First-principles data

PET-OMat-S (machine-learned potential) run on triclinic CdPb3SSe3 in P1, triclinic, Ga dopant on a Cd site, 1 in every 4 substituted finished: substitution energy = 0.33 eV
PET-OMAD-S (machine-learned potential) run on tetragonal ZnIr3 in I4/mmm, tetragonal, Cd dopant on a Zn site, 1 in every 8 substituted finished: substitution energy = 1.31 eV
optB88-vdW run on tetragonal Ti8CN4 in P-4m2, tetragonal, Hf dopant on a Ti site (site 4 of 4), 1 in every 16 substituted (remark: doubtful: it includes the strain energy of another functional's geometry) finished: substitution energy = 0.15 eV
DFT (r2SCAN) run on rock-salt tantalum(IV) carbide in Fm-3m, cubic, Ga dopant on a Ta site, 1 in every 27 substituted finished: substitution energy = 3.64 eV
WC run on orthorhombic B3Si in Imma, orthorhombic, Ni dopant on a Si site (site 1 of 2), 1 in every 8 substituted (remark: doubtful: it includes the strain energy of another functional's geometry) finished: substitution energy = 2.23 eV
PET-MAD-S 1.6 (machine-learned potential) run on tetragonal Zn3Cu2Nb in P4/mmm, tetragonal, Cd dopant on a Zn site (14-fold site), 1 in every 12 substituted finished: substitution energy = 0.64 eV
DFT-PBEsol run on 4H-carborundum in P6_3mc, hexagonal, Na dopant on a Si site (site 2 of 2), 1 in every 16 substituted finished: substitution energy = 6.75 eV
DFT (LDA) run on rhombohedral Te4O9 in R-3, rhombohedral, Ag dopant on a Te site (6-fold site), 1 in every 8 substituted (remark: doubtful: it includes the strain energy of another functional's geometry) finished: substitution energy = 6.91 eV
PET-OMat-S (machine-learned potential) run on rhombohedral NiFe3Mn3 in R3m, rhombohedral, Cu dopant on a Fe site (next to 6 Fe, 5 Mn and 3 Ni), 1 in every 12 substituted finished: substitution energy = 0.64 eV
DFT-PBEsol run on orthorhombic Zr3GeN in Cmcm, orthorhombic, Hf dopant on a Zr site (14-fold site), 1 in every 18 substituted finished: substitution energy = 0.11 eV
DFT-PBEsol run on trigonal Al2TaTi3C2 in P3m1, trigonal, Hf dopant on a Ti site (site 2 of 3), 1 in every 12 substituted finished: substitution energy = 0.26 eV
hybrid DFT (HSE06) run on Sr3Cu2O7 in I4/mmm, Ca substituting for Sr (9-fold site), 1 in 12 finished: substitution energy = 0.00 eV
vdW-DF-cx run on rhombohedral Cu3Na2KP2 in R-3m, rhombohedral, Zn dopant on a Cu site, 1 in every 12 substituted (remark: doubtful: it includes the strain energy of another functional's geometry) finished: substitution energy = 0.40 eV
DFT-PBEsol run on hexagonal ZrO in P-62m, Mg substituting for Zr (6-fold site), 1 in 18 finished: substitution energy = 1.28 eV
MS-B86bl run on rhombohedral CoV3Ta2 in R-3m, rhombohedral, Nb dopant on a vanadium site, 1 in every 12 substituted (remark: doubtful: it includes the strain energy of another functional's geometry) finished: substitution energy = 0.68 eV
DFT (r2SCAN) run on monoclinic ordered PbS0.4Te0.6 in C2/m, monoclinic, As dopant on a Te site (site 1 of 2), 1 in every 9 substituted finished: substitution energy = 1.43 eV
DFT (r2SCAN) run on tetragonal In2Ni8P in P4/mmm, tetragonal, Se dopant on a P site, 1 in every 4 substituted finished: substitution energy = 1.67 eV
DFT-PBEsol run on A15 Nb3Te, Sc dopant on a Nb site, 1 in every 24 substituted finished: substitution energy = -0.21 eV
WC run on tetragonal Al6Y in P4/nbm, tetragonal, La dopant on an Y site, 1 in every 4 substituted (remark: doubtful: it includes the strain energy of another functional's geometry) finished: substitution energy = -0.08 eV
DFT-PBEsol run on monoclinic ordered Ge0.5Si2Sn0.5C2 in Cm, monoclinic, Ga dopant on a Ge site, 1 in every 5 substituted finished: substitution energy = -0.12 eV
DFT (r2SCAN) run on cubic titanium disulphide in Fd-3m, cubic, Ca dopant on a Ti site, 1 in every 16 substituted finished: substitution energy = 1.69 eV
hybrid DFT (HSE06) run on pyrite-type GeN2, Bi dopant on a Ge site, 1 in every 8 substituted (remark: doubtful: it includes the strain energy of another functional's geometry) finished: substitution energy = 5.68 eV
DFT-PBEsol run on orthorhombic ordered SrGa1.5Al2.5 in C222, orthorhombic, Zn dopant on an Al site (site 2 of 4), 1 in every 15 substituted finished: substitution energy = -0.13 eV
optPBE-vdW run on tantalum disulphide, Bi dopant on a S site in a sheet, 1 in every 24 substituted (remark: doubtful: it includes the strain energy of another functional's geometry) finished: substitution energy = 2.34 eV